Calculated properties

| Compound | System | Method | Remark | Result |
|---|---|---|---|---|
| amorphous oxide with a metal composition of In:Ga:Zn = 1:1:2 | In atom (bonded to 5 O and 1 H; to 6 O without the defect; 1.88 Å from the defect) at an O vacancy holding one H (charge -1; as H on metal; the missing O was bonded to 3 In and 1 Zn; nearest metals Zn at 1.9 Å, In at 2.2 Å, In at 2.6 Å, In at 3.1 Å and Zn at 3.7 Å) | r2SCAN meta-GGA | not checked against measurements; a learned potential made the glass; metals trap two of the electrons, and in HSE06 such forms are almost never as stable as charge +1; includes a lasting rearrangement of the glass; without the cell's charged background, about 0.2 eV higher per unit of positive charge; with the core hole its sign may differ | In 1s BE shift (initial state only) vs. mean In BE of the defect-free film 0.36 eV; initial-state In 1s core-level shift (CLS) from the same atom's binding energy in the pristine structure 0.12 eV |
| Si(100)-(2×1), with one OH and one H on each dimer, and every OH on the same side of the row | band of the bend of OH bonded to Si (mixed with the motion of the slab's own bonds; 2 modes per cell) at the reacting site before the step O-H* + Hf(NEtMe)4 → O-Hf(NEtMe)3* + HNEtMe, 1.2 nm² cell | rev-vdW-DF2 | not checked against measurements | IR intensity per cell from the dynamic dipole normal to the surface 38 km/mol |
| Mo(110)-(2×1)-O (0.5 ML, threefold hollow sites) | HfCl4 adsorbed, 1.12 nm² surface unit cell | r2SCAN+rVV10 | - | minimum Hf(molecule)–O(surface) distance 2.16 Å; minimum Cl(molecule)–Mo(surface) distance 2.61 Å; largest relative Hf–Cl bond length change (elongation) in the adsorbed molecule 12 %; net QTAIM (Bader) charge of the adsorbed species 0.05 e |
| clean c-TaN(100) substrate, distorted, after CH₃F adsorption | coverage 0.65 per nm², reacted: split into CH3 (on Ta) and F (on Ta), 1 C-F bond opened | r2SCAN+rVV10 | this method missed its lab check; the thin slab distorts; the surface is metastable, as it has a lower form; other products may be lower | reactive chemisorption energy, gas-phase reference (negative = exothermic) -3.75 eV |
| gaseous MoCl3(NEtMe) | name: trichloro(ethylmethylamido)molybdenum | PBE0-D3(BJ)//ωB97X-D3(BJ) | not checked against measurements | ionisation energy (vertical) 7.79 eV; ionization energy (adiabatic) 7.38 eV; vertical electron affinity (VEA) 1.26 eV; adiabatic electron affinity 2.03 eV; vertical detachment energy (VDE) of the anion 2.96 eV |
| ferroelectric Pca2_1 Hf₀.₅Zr₀.₅O₂(001) film sandwiched between Ti-terminated TiN(111) electrodes under short-circuit conditions | 8 cation planes thick, ordered alloy, rock-salt TiN strained to fit the film, abrupt single-domain model, polarization counted from cubic fluorite, polarized from bottom to top, with one O vacancy between cation planes 6 and 7 from the bottom, on a site that is fourfold in the bulk, one per 79 Å², neutral cell, planes counted from the interface that the polarization points away from | r2SCAN+rVV10 | not checked against measurements; the film became distorted at an interface | g(EF) for cation layer 1 0.23 per eV per cation; g(EF) for cation layer 2 0.013 per eV per cation; g(EF) for cation layer 3 0.0020 per eV per cation; g(EF) for cation layer 4 0.00073 per eV per cation; g(EF) for cation layer 5 0.0039 per eV per cation; g(EF) for cation layer 6 0.050 per eV per cation |
| CH2CNC adsorbed on Ru(0001) precovered with 3.9 CN per nm² | 1.02 nm² cell | RPBE//rev-vdW-DF2 | the same calculation in rev-vdW-DF2 missed its lab check on clean surfaces; the layer rearranges into a higher form than its reference, and a lower one may exist | formation energy w.r.t. CH₄(g) + NH₃(g) + H₂(g) 5.87 eV; weakening of adsorption relative to the clean surface (positive if weaker) 0.69 eV |
| amorphous SiO₂ with a surface OH density of 4.1 nm⁻² | band of the O-H stretch of hydrogen-bonded OH bonded to Si (the higher in wavenumber of 2 such; one mode per cell) at the reacting site before the step O-H* + SiH3(NiPr2) → O-SiH3* + HNiPr2, 1.5 nm² supercell | r2SCAN+rVV10 | such values missed their lab check in r2SCAN+rVV10; one small patch, and a learned potential made the glass; rough for a hydrogen-bonded group | Morse-estimated fundamental ν01 3393 1/cm |